Calculated properties

HSE06 ΔSCF on r²SCAN+rVV10 geometries run on aminated monoclinic HfO2(001), with 3.8 bridging NH2 and 3.8 bridging OH per nm², C atom (bonded to H and 2 C) of intact adsorbed hexafluoroacetylacetone (enol), coverage 0.95 per nm² (remark: not checked against measurements; the surface is metastable, as it has a lower form; at best metastable, as a reacted form is lower; a bond of the surface opens) finished: shift in carbon 1s binding energy from that of carbon bonded to hydrogen and 2 carbon atoms in hexafluoroacetylacetone vapour = -2.73 eV
HSE06 run on F adatom, S side, on free-standing monolayer Janus 2H-WSSe (remark: such values missed their lab check) finished: (0/1+) defect level above the top of the valence band = 0.79 eV, (0/1+) defect level below the bottom of the conduction band = 1.45 eV, (+1/0) charge transition level relative to the vacuum level = -5.02 eV, (1-/0) defect level above the top of the valence band = 1.37 eV, (1-/0) defect level below the bottom of the conduction band = 0.87 eV, (0/-1) charge transition level relative to the vacuum level = -4.45 eV
r²SCAN+rVV10 run on pristine (0001) facet of β-phase Si3N4, surface N atom (bonded to 2 Si, and to Si of the adsorbate; 0.2 Å below the adsorbate-free surface's top heavy atom) beside intact adsorbed SiH2(NHtBu)2, adsorbed at an areal density of 0.67/nm² (remark: the surface is metastable, as it has a lower form; partly dissociated, with a bond stretched by over 18%; at best metastable, as a reacted form is lower) finished: min. N-Si bond distance = 1.73 angstrom, maximum bond distance r_max(N–Si) = 1.74 angstrom, nitrogen–silicon bond distance to the adsorbate = 1.75 angstrom
r²SCAN+rVV10 run on H-terminated Ge(110) (one H per surface Ge atom), etch step (*Ge)(*GeH)2GeF + F2(g) → (*Ge)(*GeH)GeF2 + *GeHF (F2 breaking the Ge-Ge chain bond), A_cell = 1.36 nm² (remark: the molecule's second half may instead land elsewhere or escape) finished: Δμ_⊥ per cell (initial surface → adsorbed products, outward positive) = -0.11 e Å
LC-ωPBE-D3(BJ)/SMD//B3LYP-D4 run on Si–H bond breaking in the silicon cluster model SiH2(SiH3)–H by the HF2⁻ anion and NH4⁺ cation in aqueous solution, microsolvated by 3 additional H2O, c(preassociated etchant) = 1 mol/L, associative path (remark: this method missed its lab check) finished: ΔG of the reactant complex vs. separated reactants (25 °C) = 32.2 kJ/mol, free energy of TS1 (Si–F formation with H transfer) relative to the isolated reactants at 25 °C = 75.0 kJ/mol, ΔG of the adduct intermediate with respect to the separate reactants at 25 °C = 71.9 kJ/mol, ΔG‡ of TS2 (Si–H scission with H transfer, 25 °C) measured from the separated reactants = 79.1 kJ/mol, Gibbs free energy of the product complex relative to the separated reactants at 25 °C = -45.4 kJ/mol
r²SCAN ΔSCF on r²SCAN+rVV10 geometries run on (101) face of alpha-cristobalite SiO2 carrying 4.9 hydroxyls per square nanometre as single silanols, C atom (in a molecule with no bond to the surface; bonded to 3 H and C) of intact adsorbed Si(nPr)(OMe)3, adsorbed at an areal density of 0.61/nm² (remark: not checked against measurements) finished: core-level C 1s binding-energy shift (relative to C bonded to 3 H and C in gaseous Si(nPr)(OMe)3) = 0.63 eV, initial-state part of the C 1s shift (relative to C bonded to 3 H and C in gaseous Si(nPr)(OMe)3) = 1.03 eV, final-state (screening) part of the C 1s shift (relative to C bonded to 3 H and C in gaseous Si(nPr)(OMe)3) = -0.40 eV
r²SCAN with semicore states run on non-crystalline In-Zn oxide of metal composition In:Zn = 1:3, Zn atom (bonded to 4 O at 1.93 to 2.04 Å), pristine structure from quench run 7 (remark: such values missed their lab check; a learned potential made the glass) finished: ⁶⁷Zn quadrupole coupling C_Q (eQV_zz/h) = 17.0 MHz
PBEsol+SOC + Landauer transport run on Cu at the Σ7(321)[-111] symmetric tilt GB in fcc Ir, substitutional solute on the Ir site, 3.62 atoms nm⁻² (remark: the same calculation in r2SCAN missed its lab check on pure metals' clean boundaries; may not be converged) finished: additional specific resistance due to the solute = 0.17 fΩ m², specific resistance = 0.913 fΩ m², average electron reflection coefficient = 63.6 %, specific Landauer conductance (per unit area) = 0.6963 ×10¹⁵ S/m²
HISS run on nitrogen-vacancy–oxygen complex near the interface of HfO2-capped GaN(0001), 1.5 Å from the HfO2/Ga-face GaN(0001) interface (interface 1), on the GaN side (remark: one site in one model; the defect moves or rebonds away from this site; includes a wider rearrangement of the stack; not checked against measurements) finished: passivation energy ΔE_pass w.r.t. molecular O2 at E_F − E_VBM = E_g/2 in GaN (< 0 if exothermic) = -3.59 eV, passivation reaction energy (negative if exothermic) from H2O, releasing H2 (Fermi level at mid-gap of GaN) = -0.83 eV
binary-encounter-Bethe (BEB) theory on G0W0 levels//ωB97X-D3(BJ) run on gaseous Ti(O)H, name: hydridooxotitanium (remark: not checked against measurements) finished: Maxwellian EII rate coefficient at kT_e = 2 eV = 3.5e-16 m³/s, Maxwellian EII rate coefficient at kT_e = 3 eV = 2.4e-15 m³/s, Maxwellian EII rate coefficient at kT_e = 5 eV = 1.3e-14 m³/s, Maxwellian EII rate coefficient at kT_e = 10 eV = 5.5e-14 m³/s
PBEsol run on zinc cluster (n = 5) on a bare RuO2(110) substrate, most stable 3D or vertical isomer (remark: the slab's magnetism may be an artefact) finished: shortest intracluster Zn–Zn distance = 2.40 angstrom, nearest-neighbor distance to a surface O atom = 1.88 angstrom, Bader charge transfer from the cluster to the support (positive when the cluster loses electrons) = 2.10 e, Hirshfeld net spin population N↑ − N↓ of the cluster = 0.0 μB, binding energy of the cluster to the surface, relative to the free cluster in the same frozen geometry (positive if bound) = 7.03 eV
r²SCAN+rVV10 run on substrate-free Hf0.5Zr0.5O2 film 6 cation layers thick, cut parallel to the (001) plane of the monoclinic P21/c crystal, Hf and Zr in alternate planes, 2×1 cell, bare, doped with 1 N for O and 1 F for O per 53 Å² cell, dopants in the middle layers (remark: not checked against measurements; the k-mesh can miss a band edge) finished: ionization energy of the face with the higher pre-doping vacuum level = 8.09 eV, ionization energy of the face with the lower pre-doping vacuum level = 7.19 eV, EA on the side with the higher vacuum level before dopant incorporation = 4.11 eV, EA of the face with the lower vacuum level before doping = 3.21 eV, calculated energy gap (counting any surface states) = 3.98 eV
DD-r²SCAN run on beta-Ga2O3 (space group C2/m), Fe on Ga's site next to interstitial H, on the Ga site with 6 O neighbours at a mean 2.00 Å, net spin 5 μB at charge +1 and 4 μB at charge 0, in a metastable form at charge +1 (remark: such barriers missed their lab check, and real ones can be far lower) finished: classical barrier for electron capture at charge state +1 (configuration-coordinate diagram) = 0.11 eV, activation barrier for capture of an electron at charge +1, Marcus model = 0.09 eV
ωB97M-V//r²SCAN+rVV10 run on (10-10)-oriented LaCl3 surface, reaction La(tfac)2* + Cl* + Htfac(g) → La(tfac)3* + HCl(g) (tfac = trifluoroacetylacetonate) at a top La atom (originally bonded to 8 Cl), 1.96 nm² slab cell (remark: not checked against measurements) finished: ligand uptake energy (negative = exothermic) = 0.11 eV
r²SCAN+rVV10 run on a free-standing (0001) film of 6 cation layers cut from wurtzite (P63mc) ZnO, 2×2 cell, with 1 × (OH⁻ added on the positive face and H⁺ added on the negative face) per 36 Å² cell (remark: not checked against measurements; includes the effect of the field from its faces' net charge) finished: surface excess stress per side of the slab, parallel to the 6.46 Å cell axis (negative if compressive) = -3.37 N/m, half the slab's total excess 2D stress perpendicular to the 6.46 Å lattice vector (tensile positive) = -3.38 N/m, magnitude of the excess stress σ_xy per face (x along the 6.46 Å cell edge) = 0.00 N/m
HSE06 on r²SCAN geometries run on amorphous oxide with a metal composition of In:Ga:Zn = 1:2:1, In atom (bonded to 5 O; 3.71 Å from the defect) at an O vacancy holding one H (charge +1; as H on metal; the missing O was bonded to 2 In and 1 Ga; nearest metals Ga at 1.9 Å, In at 2.3 Å, In at 2.3 Å, Zn at 3.0 Å and In at 3.7 Å) (remark: such values missed their lab check, which had only other elements; a learned potential made the glass) finished: nuclear quadrupole interaction constant C_Q(¹¹⁵In) = -188 MHz
rev-vdW-DF2 run on reaction AlH(EtCp)* → AlH* + (EtCp)* on Al-terminated Ni2Al3(10-11) (remark: this method missed its lab check) finished: activation energy (E_a) relative to the adsorbed reactant state = 0.36 eV
transition-state theory with Eckart tunneling on ωB97M-V//ωB97X-D3(BJ) run on gas-phase ligand exchange Ir(acac)(cod) + Al(CH3)2Cl → Ir(cod)Cl + Al(acac)(CH3)2, acac: acetylacetonate, cod: 1,5-cyclooctadiene (remark: not checked against measurements; in ωB97M-V at 300 °C it's limited by collisions, so only an upper bound; one step's saddle wasn't found in DFT; overstated, as the saddle lies below the reactants; the pair may be trapped as a complex) finished: log10 of the fraction of collisions leading to reaction at 100 °C (high-pressure limit) = 0.0, log10 of the fraction of collisions leading to reaction at 200 °C (high-pressure limit) = 0.0, log10 of the fraction of collisions leading to reaction at 300 °C (high-pressure limit) = -0.2, log10 of the fraction of collisions leading to reaction at 400 °C (high-pressure limit) = -0.8
PBEsol run on AlN(10-10) surface with each top-layer Al capped by one NH2 and each top-layer N by one H, band of the rock of NH2 bonded to Al (2 modes per cell) at the reacting site before the step N-H* + Hf(NEtMe)4 → N-Hf(NEtMe)3* + HNEtMe, 0.9 nm² per periodic cell (remark: less sure, as it couples to atoms that were held) finished: intensity-weighted band center in the harmonic approximation = 733 cm-1
PBEsol ΔSCF on r²SCAN+rVV10 geometries run on bare, unpassivated NiSi(010) (space group No. 62, Pnma setting, b shortest), C atom (bonded to 3 C and Ru) of intact adsorbed Ru(EtCp)2, adsorbed at an areal density of 0.44/nm² (remark: its lab check passed, but had no case like this; the thin slab distorts; the surface is metastable, as it has a lower form; partly dissociated, with a bond stretched by over 18%) finished: BE(C 1s) relative to the Fermi edge with single-line experimental calibration = 284.86 eV
HSE06 run on sapphire (alumina), C-Hf pair (CO–HfAl), charge-state-specific ground-state geometry (remark: the supercell may bias an open shell's anisotropy; not checked against measurements) finished: ε(+1/0) − E_VBM at ΔV/V = -1.5% (hydrostatic) = 2.971 eV, ε(+1/0) − E_VBM at ΔV/V = +1.5% (hydrostatic) = 2.948 eV, Fermi level above E_V at which the stable charge state changes between +1 and 0, with -2% biaxial strain in the (001) plane = 2.832 eV, Fermi level above E_V at which the stable charge state changes between +1 and 0, with +2% biaxial strain in the (001) plane = 2.880 eV, (+1/0) charge transition level above the VBM at -1% strain under uniaxial stress along [100], most favorable defect orientation = 2.950 eV, (+1/0) charge transition level above the VBM at +1% strain under uniaxial stress along [100], most favorable defect orientation = 2.953 eV
PBEsol ΔSCF on HSE06 geometries run on amorphous InGaZnO4 capped with amorphous SiO2, O atom (bonded to 2 Ga at 1.81 to 1.85 Å and 2 Zn at 2.18 to 2.27 Å; 3.3 Å from the defect's centre; 3.5 Å into the amorphous InGaZnO4 from the interface) at an O vacancy with added Cl (charge +1; 2.5 Å into the amorphous InGaZnO4 from the interface) in a stack (remark: atoms' shifts narrowly missed their lab check; one small model of the interface; includes a wider rearrangement of the stack) finished: defect-induced shift in the O 1s binding energy of the same atom = 0.44 eV, O 1s chemical shift due to initial-state effects, relative to the same atom in the defect-free system = 0.41 eV, final-state relaxation contribution to the O 1s BE shift vs. the same atom with no defect = 0.03 eV
r²SCAN+rVV10 run on orthorhombic antipolar Hf0.5Zr0.5O2 (space group No. 61, Pbca) containing barium on 6.25% of its cation sites and charge-balancing oxygen vacancies on 3.12% of its O sites, epitaxially strained to the (001) plane of the polar phase at +2% biaxial strain, in its own lowest-energy orientation, single Hf15Zr15Ba2O62 SQS (remark: not checked against measurements) finished: energy relative to the polar orthorhombic Pca2_1 film = -40.9 meV per formula unit
optB88-vdW//rev-vdW-DF2 run on Al(N(CH3)2)2(acac) adsorbed on Al/Cu-terminated η2-CuAl(001) (axes b < c < a), acac: acetylacetonate (remark: the same calculation in rev-vdW-DF2 missed its lab check on binding energies) finished: G_ads (harmonic), 10 Pa, 200 °C = -1.69 eV, G_ads (harmonic), 10 Pa, 300 °C = -1.33 eV, G_ads (harmonic), 10 Pa, 400 °C = -0.97 eV
r²SCAN+rVV10 run on Sn4 supported on H-capped Si(111), with a single H atom per top-layer Si atom, lowest-lying isomer found, unreacted with the support (remark: this method missed its lab check; the intact adatom is only metastable; rests on an intact structure that is metastable against reacting with the surface; the flat form isn't level) finished: energy per atom to break the cluster up completely into isolated adatoms on the surface = 1.60 eV, detachment energy of one atom to an isolated adatom = 2.61 eV
DD-r²SCAN run on IGZO (space group P2/m), W-vacancy pair (WIn–VGa), ordered cation arrangement, at the In site with 6 O nearest neighbours, mean distance 2.19 Å, net magnetization 0 μB in charge state 0 and 1 μB in charge state -1, metastable structure in charge state 0 (remark: the same atoms are lower as another defect; such values missed their lab check) finished: ΔE_rel at q = 0, initial geometry q = -1 = 1.17 eV, dimensionless Huang–Rhys coupling constant S for the defect relaxing in charge state 0 from its charge -1 geometry = 44, effective phonon energy at charge 0, 0/-1 configuration coordinate = 22 meV, ΔE_rel at q = -1, initial geometry q = 0 = 1.22 eV, dimensionless Huang–Rhys coupling constant S for the defect relaxing in charge state -1 from its charge 0 geometry = 47, effective phonon energy at charge -1, 0/-1 configuration coordinate = 22 meV
HSE06-D3(BJ)//r²SCAN+rVV10 run on hydrogen-terminated 4H-SiC(0001) surface, reaction SiH4(g) + H* → SiH3* + H2(g) (exchange with a surface group; the molecule's Si atom gives one of its own H atoms to the leaving group, and takes the surface's) at a surface Si atom, in-plane supercell area 0.98 nm² (remark: not checked against measurements) finished: E_rxn at the most stable site found (separated products vs. separated reactants) = 0.00 eV
r²SCAN-D4//rev-vdW-DF2 run on sublimation 1/2 Ce2(OtBu)8(s) → CeC16H36O4(g), molecular solid crystallizing in P21/c, primitive cell containing 2 formula units (remark: the same calculation in rev-vdW-DF2 missed its lab check on differences between like compounds) finished: static sublimation energy without vibrational contributions = 147.9 kJ/mol, ΔH_subl at T = 298 K = 142.0 kJ/mol
ωB97M-V//ωB97X-D3(BJ) run on gas-phase dissociation TiH(iPr)3⁻ → Ti(iPr)3 + H⁻ (remark: not checked against measurements) finished: dissociation energy at 0 K = 3.01 eV
PBEsol run on Bi at the Cu(111)/Al-terminated wurtzite AlN(0001) coincidence interface, solute coverage 1 atom per 0.72 nm², 13:9 coincidence cell, 13.9° rotation, AlN strained -2.2% and -2.2% (remark: not checked against measurements; an idealized interface, with no sites tried inside the AlN) finished: minimum segregation energy over all sites, relative to a substitutional site in bulk Cu (negative if bound) = -0.76 eV
harmonic transition-state theory on RPBE//rev-vdW-DF2 run on I loss from MoI4* to give MoI3* and I* on the Si-terminated (110) facet of Mo3Si already carrying 14.8 H adatoms per nm², slab cell with a surface area of 1.35 nm² (remark: the layer rearranges into a higher form than its reference, and a lower one may exist; may be too fast, as any rise to the separated fragments isn't counted) finished: log10 of the reactive sticking probability at 300 °C, assuming no blocking by the layer = -1.9
r²SCAN+rVV10 run on phosphosilicate glass with one P to eight Si (modelled as Si32P4O74), reaction P-O + H2S → P-SH + H-O of one molecule with one P-O bond, at one 1.58 Å bond picked as typical, with the attacked P bonded to 4 O, and the leaving O to 2 P at an angle of 132° to the bond (remark: this method missed its lab check on reaction energies; the glass is a bond-switching model) finished: ΔE_rxn (vs. free molecule + empty glass, negative = favourable) = 1.26 eV